Calculated properties

1. TiN(111) with a full NH adlayer extending the nitrogen sublattice, surface Ti atom (bonded to 3 N, and to N of the adsorbate; 0.7 Å above the adsorbate-free surface's top heavy atom) beside intact adsorbed NH2, surface coverage 1.08 nm⁻²: RPBE ΔSCF on r²SCAN+rVV10 geometries (remark: its lab check passed, but had no case like this; an idealized termination; at best metastable, as a reacted form is lower; a bond of the surface opens) Ti 2p3/2 relative binding energy (substrate line set to zero) 0.71 eV
2. cubic AlGa3P4 in P-43m, no. 215, Ar_{i}, ordered alloy, chemical potentials referenced to the elemental phases: rev-vdW-DF2 with HSE06 band edges (remark: a lower state may be missing; not checked against measurements) midgap formation energy 5.33 eV, favoured charge state with the Fermi energy at the middle of the band gap 0.00 e